vdW-DF2 run on MgLaCuAsP [Cm] (remark: doubtful: it includes the strain energy of another functional's geometry) finished: ΔH_mix relative to MgLaCuP2 (P3m1) and MgLaCuAs2 (P3m1) = 6.894 meV/atom